ωB97X-D3(BJ) run on gaseous WMe3, name: trimethyltungsten finished: net Hirshfeld charge on the W atom = 0.45 e, Hirshfeld charge per methyl ligand = -0.15 e, Hirshfeld spin population on the W atom = 2.73, sum of Hirshfeld atomic spin populations within each CH3 ligand = 0.09
ωB97X-D3(BJ) run on gaseous WCl5(NCO)⁻, doublet, anion of: pentachloro(isocyanato)tungsten finished: net Hirshfeld charge on the W atom = 0.50 e, least positive Hirshfeld partial charge among the chlorine atoms = -0.25 e, maximum Hirshfeld atomic charge q_max(Cl) = -0.20 e, Hirshfeld charge on the isocyanato ligand = -0.29 e, Hirshfeld spin population on the W atom = 0.77, lowest Hirshfeld spin population among the chlorine atoms = -0.01
ωB97X-D3(BJ) run on gaseous WSF2⁺, doublet, cation of: difluorosulfidotungsten finished: net Hirshfeld charge on the W atom = 1.02 e, net Hirshfeld charge on the S atom = 0.16 e, Hirshfeld charge per F atom = -0.09 e, Hirshfeld spin population on the W atom = 1.06, Hirshfeld spin population on the S atom = -0.08, Hirshfeld spin population per F atom = 0.01
ωB97X-D3(BJ) run on gaseous WCl2Br3, name: tribromodichlorotungsten finished: net Hirshfeld charge on the W atom = 0.44 e, least positive Hirshfeld partial charge among the chlorine atoms = -0.16 e, maximum Hirshfeld atomic charge q_max(Cl) = -0.03 e, least positive Hirshfeld partial charge among the bromine atoms = -0.14 e, maximum Hirshfeld atomic charge q_max(Br) = -0.05 e, Hirshfeld spin population on the W atom = 0.77
ωB97X-D3(BJ) run on gaseous WPhF5⁺, doublet, rearranged, cation of: pentafluoro(phenyl)tungsten finished: net Hirshfeld charge on the W atom = 1.06 e, least positive Hirshfeld partial charge among the fluorine atoms = -0.11 e, maximum Hirshfeld atomic charge q_max(F) = 0.01 e, Hirshfeld spin population on the W atom = 0.78, lowest Hirshfeld spin population among the fluorine atoms = 0.01, most positive spin population of an individual fluorine atom from Hirshfeld analysis = 0.08
ωB97X-D3(BJ) run on gaseous WCl(OH)⁻, quartet, anion of: chloro(hydroxo)tungsten finished: net Hirshfeld charge on the W atom = -0.30 e, net Hirshfeld charge on the Cl atom = -0.41 e, Hirshfeld charge on the hydroxyl group = -0.30 e, Hirshfeld spin population on the W atom = 2.86, Hirshfeld spin population on the Cl atom = 0.09, spin population (Hirshfeld) of the hydroxido ligand = 0.06
ωB97X-D3(BJ) run on gaseous WMe6⁻, doublet, anion of: hexamethyltungsten finished: net Hirshfeld charge on the W atom = 0.49 e, Hirshfeld charge per methyl ligand = -0.25 e, Hirshfeld spin population on the W atom = 0.85, sum of Hirshfeld atomic spin populations within each CH3 ligand = 0.03
ωB97X-D3(BJ) run on gaseous WOCl4(C2H4)⁻, doublet, anion of: tetrachloro(ethylene)oxotungsten finished: net Hirshfeld charge on the W atom = 0.49 e, net Hirshfeld charge on the O atom = -0.30 e, Hirshfeld charge per Cl atom = -0.27 e, Hirshfeld charge of the ethene ligand = -0.09 e, Hirshfeld spin population on the W atom = 0.81, Hirshfeld spin population on the O atom = -0.03
ωB97X-D3(BJ) run on gaseous WI⁺, quintet, cation of: tungsten monoiodide finished: net Hirshfeld charge on the W atom = 0.76 e, net Hirshfeld charge on the I atom = 0.23 e, Hirshfeld spin population on the W atom = 3.98, Hirshfeld spin population on the I atom = 0.02
ωB97X-D3(BJ) run on gaseous WCl3⁻, quintet, anion of: tungsten trichloride finished: net Hirshfeld charge on the W atom = 0.11 e, least positive Hirshfeld partial charge among the chlorine atoms = -0.38 e, maximum Hirshfeld atomic charge q_max(Cl) = -0.35 e, Hirshfeld spin population on the W atom = 3.52, lowest Hirshfeld spin population among the chlorine atoms = 0.14, most positive spin population of an individual chlorine atom from Hirshfeld analysis = 0.17
ωB97X-D3(BJ) run on gaseous W(iPr)Cl5⁻, doublet, anion of: pentachloro(isopropyl)tungsten finished: net Hirshfeld charge on the W atom = 0.47 e, net Hirshfeld charge on the isopropyl fragment = -0.27 e, least positive Hirshfeld partial charge among the chlorine atoms = -0.28 e, maximum Hirshfeld atomic charge q_max(Cl) = -0.20 e, Hirshfeld spin population on the W atom = 0.78, Hirshfeld spin population on the isopropyl ligand = 0.00
ωB97X-D3(BJ) run on gaseous WO2Cl2, name: dichlorodioxotungsten finished: net Hirshfeld charge on the W atom = 0.78 e, Hirshfeld charge per O atom = -0.30 e, Hirshfeld charge per Cl atom = -0.09 e
ωB97X-D3(BJ) run on gaseous W(C2Me2)(CO)4⁺, doublet, cation of: (2-butyne)tetracarbonyltungsten finished: net Hirshfeld charge on the W atom = 0.29 e, Hirshfeld charge on the 2-butyne ligand = 0.18 e, min. signed Hirshfeld charge on one CO ligand = 0.12 e, Hirshfeld charge of the most positive CO ligand = 0.14 e, Hirshfeld spin population on the W atom = 0.55, Hirshfeld spin population on the 2-butyne ligand = 0.02
ωB97X-D3(BJ) run on gaseous WO2(OH)⁺, singlet, cation of: hydroxodioxotungsten finished: net Hirshfeld charge on the W atom = 1.34 e, stockholder (Hirshfeld) charge on each O atom attached solely to the central W = -0.20 e, Hirshfeld charge on the hydroxyl group = 0.05 e
ωB97X-D3(BJ) run on gaseous WF2(NH2)⁺, triplet, cation of: amidodifluorotungsten (remark: a ground state's spin is unsure) finished: net Hirshfeld charge on the W atom = 1.09 e, Hirshfeld charge per F atom = -0.11 e, Hirshfeld charge of the amido ligand = 0.13 e, Hirshfeld spin population on the W atom = 1.89, Hirshfeld spin population per F atom = 0.02, Hirshfeld spin population of the amido group = 0.08
ωB97X-D3(BJ) run on gaseous WH2F3, name: trifluorodihydridotungsten finished: net Hirshfeld charge on the W atom = 0.72 e, Hirshfeld charge per H atom = -0.06 e, least positive Hirshfeld partial charge among the fluorine atoms = -0.23 e, maximum Hirshfeld atomic charge q_max(F) = -0.15 e, Hirshfeld spin population on the W atom = 0.83, Hirshfeld spin population per H atom = 0.00